Calculated properties

Formula  Symmetry  Case  Theory  Remark  Result
MoNbSe4  C2/m, #12  sheet, layer count 1  rVV10  -  formation energy -0.58 eV per atom
AlCrTi4N2  P-6m2, #187  -  DFT-r2SCAN  -  formation energy -1.09 eV per atom
Ge5Si  P2/m, #10  neutral Si interstitial (Si_i), 72-site supercell  DFT-r2SCAN  -  largest shift of a host atom 0.107 Å
Zr10In3Bi3  P-62m  -  DFT-r2SCAN  -  lattice constant a 8.600 Å; lattice constant c 5.830 Å
AuCu4Zn4  I4/mmm  Ag substituting for Zn, 1 in 12  r2SCAN+SOC  doubtful: it includes the strain energy of another functional's geometry  substitution energy 0.42 eV
AuPt8  Immm, #71  -  DFT-r2SCAN  -  density of states within about 0.4 eV of the Fermi level 1.380 states/eV per atom
Ag3SeF2  Immm  (010) surface, 10.3 Å film  TM  -  density of states within about 0.2 eV of the Fermi level 0.261 states/eV per atom
NiCoFe  Pnma, #62  -  DFT-r2SCAN  -  volume 11.0 Å³ per atom
Ga2Au2Ba  I4/mmm, #139  -  PET-OMat-S (machine-learned potential)  -  bulk modulus 56 GPa
ilmenite-type zinc metasilicate  R-3, #148  -  DFT-r2SCAN  -  computed widest gap near the Fermi level 4.678 eV; computed gap between filled and empty levels 4.678 eV
Cd5S2Se3  Imm2, #44  (100) face, d_slab = 6.3 Å  DFT-HSE06  -  ionization energy 6.29 eV
Ga3AlIn3P2As5  Cm, #8  -  DFT-PBEsol  -  volume 24.2 Å³ per atom